Computed values

When an O atom (neighbours Zn at 1.96 Å (which has 4 O), Zn at 1.99 Å (4 O), In at 2.17 Å (6 O), Zn at 2.21 Å (5 O)) in a-InZnO (In:Zn = 1:2) (quenched sample no. 1, free of defects, convolved with a 1 eV broadening function, energies calibrated on the observed peak of ZnO) is calculated with LAK with a full core hole on r2SCAN geometries (remark: such values missed their lab check; a learned potential made the glass), the O K-edge absorption onset at a cross section of 0.25 Mb is 531.46 eV, the normalized first moment of the O K-edge XAS spectrum over 528–548 eV is 538.30 eV, the photon energy of the 1st of 4 absorption maxima at the oxygen K edge is 534.8 eV, the energy position of oxygen K-edge XANES peak 2 of 4 is 537.3 eV, the O K-edge photoabsorption peak location (no. 3 of 4) is 541.7 eV and the photon energy of the 4th of 4 absorption maxima at the oxygen K edge is 545.2 eV.
When an O atom (neighbours Ga at 1.81 Å (which has 4 O), Ga at 1.86 Å (5 O), In at 2.38 Å (6 O)) in In-Ga-Zn oxide (amorphous, 1:4:1 metal atomic ratio) (quenched sample no. 8, free of defects, convolved with a 1 eV broadening function, energies calibrated on the observed peak of ZnO) is calculated with r2SCAN with half a core hole (remark: such values missed their lab check; a learned potential made the glass), the O K-edge absorption onset at a cross section of 0.25 Mb is 532.36 eV, the normalized first moment of the O K-edge XAS spectrum over 528–548 eV is 538.81 eV, the photon energy of the 1st of 3 absorption maxima at the oxygen K edge is 534.5 eV, the energy position of oxygen K-edge XANES peak 2 of 3 is 536.7 eV and the O K-edge photoabsorption peak location (no. 3 of 3) is 540.0 eV.
We ran r2SCAN with half a core hole on an O atom (neighbours Ga at 1.80 Å (which has 4 O), In at 2.14 Å (6 O), In at 2.14 Å (6 O)) in In-Ga-Zn oxide (amorphous, 2:3:1 metal atomic ratio) (quenched sample no. 6, free of defects, convolved with a 1 eV broadening function, energies calibrated on the observed peak of ZnO) (remark: such values missed their lab check; a learned potential made the glass) and found that its O K-edge absorption onset at a cross section of 0.25 Mb is 532.34 eV, its normalized first moment of the O K-edge XAS spectrum over 528–548 eV is 538.63 eV, its photon energy of the 1st of 2 absorption maxima at the oxygen K edge is 534.4 eV and its energy position of oxygen K-edge XANES peak 2 of 2 is 537.6 eV.
When an O atom (neighbours In at 2.03 Å (which has 6 O), In at 2.19 Å (6 O), In at 2.20 Å (6 O), In at 2.35 Å (5 O)) in In-Ga-Zn oxide (amorphous, 2:1:3 metal atomic ratio) (quenched sample no. 2, free of defects, convolved with a 1 eV broadening function, energies calibrated on the observed peak of ZnO) is calculated with r2SCAN with half a core hole (remark: such values missed their lab check; a learned potential made the glass), the O K-edge absorption onset at a cross section of 0.25 Mb is 531.51 eV, the normalized first moment of the O K-edge XAS spectrum over 528–548 eV is 538.38 eV, the photon energy of the 1st of 3 absorption maxima at the oxygen K edge is 533.3 eV, the energy position of oxygen K-edge XANES peak 2 of 3 is 536.8 eV and the O K-edge photoabsorption peak location (no. 3 of 3) is 540.2 eV.
We ran r2SCAN with a full core hole on an O atom (neighbours Zn at 1.95 Å (which has 4 O), Zn at 1.97 Å (4 O), Zn at 1.98 Å (4 O), Zn at 1.99 Å (4 O)) in a-GaZnO (Ga:Zn = 1:5) (quenched sample no. 4, free of defects, convolved with a 1 eV broadening function, energies calibrated on the observed peak of ZnO) (remark: such values missed their lab check; a learned potential made the glass) and found that its O K-edge absorption onset at a cross section of 0.25 Mb is 532.23 eV, its normalized first moment of the O K-edge XAS spectrum over 528–548 eV is 538.70 eV, its photon energy of the 1st of 3 absorption maxima at the oxygen K edge is 534.4 eV, its energy position of oxygen K-edge XANES peak 2 of 3 is 543.5 eV and its O K-edge photoabsorption peak location (no. 3 of 3) is 546.5 eV.
When an O atom (neighbours In at 2.06 Å (which has 5 O), In at 2.10 Å (5 O), In at 2.18 Å (5 O)) in a-InZnO (In:Zn = 5:1) (quenched sample no. 2, free of defects, convolved with a 1 eV broadening function, energies calibrated on the observed peak of ZnO) is calculated with LAK with a full core hole on r2SCAN geometries (remark: such values missed their lab check; a learned potential made the glass), the O K-edge absorption onset at a cross section of 0.25 Mb is 530.90 eV, the normalized first moment of the O K-edge XAS spectrum over 528–548 eV is 538.62 eV, the photon energy of the 1st of 4 absorption maxima at the oxygen K edge is 532.3 eV, the energy position of oxygen K-edge XANES peak 2 of 4 is 538.6 eV, the O K-edge photoabsorption peak location (no. 3 of 4) is 542.5 eV and the photon energy of the 4th of 4 absorption maxima at the oxygen K edge is 547.0 eV.
We ran LAK with a full core hole on r2SCAN geometries on an O atom (neighbours Ga at 1.85 Å (which has 4 O), In at 2.07 Å (6 O), In at 2.18 Å (6 O), In at 2.39 Å (6 O)) in a-InGaO (In:Ga = 2:1) (quenched sample no. 7, free of defects, convolved with a 1 eV broadening function, energies calibrated on the observed peak of ZnO) (remark: such values missed their lab check; a learned potential made the glass) and found that its O K-edge absorption onset at a cross section of 0.25 Mb is 532.38 eV, its normalized first moment of the O K-edge XAS spectrum over 528–548 eV is 538.76 eV, its photon energy of the 1st of 3 absorption maxima at the oxygen K edge is 534.2 eV, its energy position of oxygen K-edge XANES peak 2 of 3 is 539.0 eV and its O K-edge photoabsorption peak location (no. 3 of 3) is 546.6 eV.
We ran r2SCAN with a full core hole on a random O atom in In-Ga-Zn oxide (amorphous, 2:1:1 metal atomic ratio) (defect-free) (remark: such values missed their lab check; a learned potential made the glass) and found that its mean O K-edge NEXAFS onset of the 6 sites having 3 In as bonded neighbours (threshold of 0.25 Mb, spectra broadened by 1 eV and calibrated to the experimental peak of ZnO) is 531.18 eV, its site-averaged oxygen K-edge X-ray absorption onset for the 7 atoms bound to 3 indium and 1 gallium (taken at 0.25 Mb after 1 eV broadening and calibration to the experimental peak of ZnO) is 532.06 eV, its site-averaged oxygen K-edge X-ray absorption onset for the 7 atoms bound to 3 indium and 1 zinc (taken at 0.25 Mb after 1 eV broadening and calibration to the experimental peak of ZnO) is 531.62 eV, its mean O K-edge NEXAFS onset of the 7 sites having 4 In as bonded neighbours (threshold of 0.25 Mb, spectra broadened by 1 eV and calibrated to the experimental peak of ZnO) is 531.54 eV, its site-averaged oxygen K-edge X-ray absorption onset for the 6 atoms bound to 1 indium and 2 gallium (taken at 0.25 Mb after 1 eV broadening and calibration to the experimental peak of ZnO) is 532.33 eV and its photon energy at which the O K-edge absorption cross-section rises to 0.25 Mb (mean of the 4 sites where the absorber is bonded to 1 In, 2 Ga and 1 Zn, 1 eV broadening, calibrated on the experimental ZnO peak) is 532.58 eV.
We ran r2SCAN with half a core hole on the mean spectrum of 8 random O atoms in In-Ga-Zn oxide (amorphous, 5:1:3 metal atomic ratio) (quenched sample no. 5, free of defects, convolved with a 1 eV broadening function, energies calibrated on the observed peak of ZnO) (remark: such values missed their lab check; a learned potential made the glass) and found that its O K-edge absorption onset at a cross section of 0.25 Mb is 531.66 eV, its normalized first moment of the O K-edge XAS spectrum over 528–548 eV is 538.69 eV and its energy of the sole O K-edge XANES peak is 537.0 eV.
We ran LAK with a full core hole on r2SCAN geometries on an O atom (neighbours Ga at 1.91 Å (which has 4 O), Zn at 2.02 Å (4 O), Zn at 2.15 Å (4 O), In at 2.18 Å (5 O); 2.38 Å from the defect) at an O vacancy (charge +2; the missing O was bonded to 1 In, 1 Ga and 2 Zn; nearest metals Ga at 2.1 Å, Zn at 2.4 Å, In at 2.6 Å, Zn at 2.8 Å and In at 3.1 Å) in amorphous In-Ga-Zn oxide (In:Ga:Zn = 2:1:2) (1 eV broadening, energy scale calibrated to ZnO's measured peak) (remark: such values missed their lab check; a learned potential made the glass; includes a lasting rearrangement of the glass) and found that its O K-edge absorption onset at a cross section of 0.25 Mb is 532.03 eV, its normalized first moment of the O K-edge XAS spectrum over 528–548 eV is 538.48 eV, its photon energy of the 1st of 4 absorption maxima at the oxygen K edge is 533.2 eV, its energy position of oxygen K-edge XANES peak 2 of 4 is 540.7 eV, its O K-edge photoabsorption peak location (no. 3 of 4) is 543.9 eV and its photon energy of the 4th of 4 absorption maxima at the oxygen K edge is 546.7 eV.
We ran r2SCAN with half a core hole on an O atom (neighbours Zn at 1.98 Å (which has 4 O), Zn at 2.07 Å (4 O), In at 2.14 Å (6 O), In at 2.24 Å (5 O)) in In-Ga-Zn oxide (amorphous, 1:1:2 metal atomic ratio) (quenched sample no. 6, free of defects, convolved with a 1 eV broadening function, energies calibrated on the observed peak of ZnO) (remark: such values missed their lab check; a learned potential made the glass) and found that its O K-edge absorption onset at a cross section of 0.25 Mb is 531.52 eV, its normalized first moment of the O K-edge XAS spectrum over 528–548 eV is 538.53 eV, its photon energy of the 1st of 3 absorption maxima at the oxygen K edge is 533.5 eV, its energy position of oxygen K-edge XANES peak 2 of 3 is 538.6 eV and its O K-edge photoabsorption peak location (no. 3 of 3) is 547.1 eV.
When an O atom (neighbours Ga at 1.84 Å (which has 4 O), Ga at 1.92 Å (5 O), In at 2.08 Å (6 O)) in amorphous In-Ga-Zn oxide (In:Ga:Zn = 3:2:1) (defect-free, quenched sample 3, 1 eV broadening, energy scale calibrated to ZnO's measured peak) is calculated with r2SCAN with a full core hole (remark: such values missed their lab check; a learned potential made the glass), the O K-edge absorption onset at a cross section of 0.25 Mb is 532.17 eV, the normalized first moment of the O K-edge XAS spectrum over 528–548 eV is 538.86 eV, the photon energy of the 1st of 4 absorption maxima at the oxygen K edge is 534.0 eV, the energy position of oxygen K-edge XANES peak 2 of 4 is 536.2 eV, the O K-edge photoabsorption peak location (no. 3 of 4) is 538.4 eV and the photon energy of the 4th of 4 absorption maxima at the oxygen K edge is 541.7 eV.
When an O atom (neighbours Ga at 1.79 Å (which has 4 O), Ga at 1.85 Å (4 O), In at 2.08 Å (6 O)) in low-density a-InGaZnO4 (ρ = 4.75 g/cm³) (quenched sample no. 7, free of defects, convolved with a 1 eV broadening function, energies calibrated on the observed peak of ZnO) is calculated with LAK with a full core hole on r2SCAN geometries (remark: such values missed their lab check; a learned potential made the glass), the O K-edge absorption onset at a cross section of 0.25 Mb is 532.80 eV, the normalized first moment of the O K-edge XAS spectrum over 528–548 eV is 539.14 eV, the photon energy of the 1st of 4 absorption maxima at the oxygen K edge is 534.4 eV, the energy position of oxygen K-edge XANES peak 2 of 4 is 536.3 eV, the O K-edge photoabsorption peak location (no. 3 of 4) is 538.1 eV and the photon energy of the 4th of 4 absorption maxima at the oxygen K edge is 543.2 eV.
We ran r2SCAN with a full core hole on an O atom (neighbours Ga at 1.80 Å (which has 4 O), Ga at 1.90 Å (6 O), Zn at 1.99 Å (4 O)) in a-GaZnO (Ga:Zn = 2:1) (quenched sample no. 2, free of defects, convolved with a 1 eV broadening function, energies calibrated on the observed peak of ZnO) (remark: such values missed their lab check; a learned potential made the glass) and found that its O K-edge absorption onset at a cross section of 0.25 Mb is 532.49 eV, its normalized first moment of the O K-edge XAS spectrum over 528–548 eV is 538.59 eV, its photon energy of the 1st of 2 absorption maxima at the oxygen K edge is 534.9 eV and its energy position of oxygen K-edge XANES peak 2 of 2 is 538.9 eV.
We ran r2SCAN with half a core hole on an O atom (neighbours Ga at 1.83 Å (which has 4 O), Ga at 1.83 Å (4 O), Ga at 2.08 Å (5 O)) in amorphous Ga-Zn oxide (Ga:Zn = 1:2) (defect-free, quenched sample 1, 1 eV broadening, energy scale calibrated to ZnO's measured peak) (remark: such values missed their lab check; a learned potential made the glass) and found that its O K-edge absorption onset at a cross section of 0.25 Mb is 532.61 eV, its normalized first moment of the O K-edge XAS spectrum over 528–548 eV is 539.15 eV, its photon energy of the 1st of 4 absorption maxima at the oxygen K edge is 536.4 eV, its energy position of oxygen K-edge XANES peak 2 of 4 is 538.2 eV, its O K-edge photoabsorption peak location (no. 3 of 4) is 541.9 eV and its photon energy of the 4th of 4 absorption maxima at the oxygen K edge is 545.4 eV.
When an O atom (neighbours In at 2.07 Å (which has 5 O), In at 2.10 Å (6 O), In at 2.10 Å (5 O)) in In-Ga-Zn oxide (amorphous, 3:1:1 metal atomic ratio) (quenched sample no. 5, free of defects, convolved with a 1 eV broadening function, energies calibrated on the observed peak of ZnO) is calculated with LAK with a full core hole on r2SCAN geometries (remark: such values missed their lab check; a learned potential made the glass), the O K-edge absorption onset at a cross section of 0.25 Mb is 531.11 eV, the normalized first moment of the O K-edge XAS spectrum over 528–548 eV is 538.39 eV, the photon energy of the 1st of 5 absorption maxima at the oxygen K edge is 534.3 eV, the energy position of oxygen K-edge XANES peak 2 of 5 is 536.9 eV, the O K-edge photoabsorption peak location (no. 3 of 5) is 539.2 eV and the photon energy of the 4th of 5 absorption maxima at the oxygen K edge is 543.0 eV.
We ran r2SCAN with a full core hole on an O atom (neighbours Zn at 1.86 Å (which has 4 O), Zn at 2.00 Å (4 O), Zn at 2.02 Å (5 O), In at 2.09 Å (5 O)) in a-InZnO (In:Zn = 1:1) (quenched sample no. 6, free of defects, convolved with a 1 eV broadening function, energies calibrated on the observed peak of ZnO) (remark: such values missed their lab check; a learned potential made the glass) and found that its O K-edge absorption onset at a cross section of 0.25 Mb is 531.56 eV, its normalized first moment of the O K-edge XAS spectrum over 528–548 eV is 538.84 eV, its photon energy of the 1st of 2 absorption maxima at the oxygen K edge is 535.6 eV and its energy position of oxygen K-edge XANES peak 2 of 2 is 540.0 eV.
We ran r2SCAN with a full core hole on an O atom (neighbours Ga at 1.87 Å (which has 5 O), Ga at 1.96 Å (5 O), Ga at 1.99 Å (5 O)) in a-InGaO (In:Ga = 1:5) (quenched sample no. 4, free of defects, convolved with a 1 eV broadening function, energies calibrated on the observed peak of ZnO) (remark: such values missed their lab check; a learned potential made the glass) and found that its O K-edge absorption onset at a cross section of 0.25 Mb is 532.17 eV, its normalized first moment of the O K-edge XAS spectrum over 528–548 eV is 538.97 eV, its photon energy of the 1st of 3 absorption maxima at the oxygen K edge is 534.2 eV, its energy position of oxygen K-edge XANES peak 2 of 3 is 540.0 eV and its O K-edge photoabsorption peak location (no. 3 of 3) is 547.1 eV.
We ran r2SCAN with a full core hole on an O atom (neighbours Zn at 1.90 Å (which has 3 O), Zn at 1.98 Å (4 O), Zn at 2.02 Å (4 O), In at 2.44 Å (6 O); 2.45 Å from the defect) at an O vacancy (charge +2; the missing O was bonded to 4 Zn; nearest metals Zn at 2.0 Å, Zn at 2.1 Å, Zn at 2.3 Å, Zn at 2.5 Å and Zn at 3.3 Å) in a-InZnO (In:Zn = 1:5) (convolved with a 1 eV broadening function, energies calibrated on the observed peak of ZnO) (remark: such values missed their lab check; a learned potential made the glass; includes a lasting rearrangement of the glass) and found that its O K-edge absorption onset at a cross section of 0.25 Mb is 531.32 eV, its normalized first moment of the O K-edge XAS spectrum over 528–548 eV is 538.29 eV, its photon energy of the 1st of 3 absorption maxima at the oxygen K edge is 533.9 eV, its energy position of oxygen K-edge XANES peak 2 of 3 is 537.6 eV and its O K-edge photoabsorption peak location (no. 3 of 3) is 543.0 eV.
We ran r2SCAN with half a core hole on the mean spectrum of 8 random O atoms in In-Ga-Zn oxide (amorphous, 2:2:1 metal atomic ratio) (quenched sample no. 8, free of defects, convolved with a 1 eV broadening function, energies calibrated on the observed peak of ZnO) (remark: such values missed their lab check; a learned potential made the glass) and found that its O K-edge absorption onset at a cross section of 0.25 Mb is 531.96 eV, its normalized first moment of the O K-edge XAS spectrum over 528–548 eV is 538.86 eV, its photon energy of the 1st of 2 absorption maxima at the oxygen K edge is 534.3 eV and its energy position of oxygen K-edge XANES peak 2 of 2 is 538.4 eV.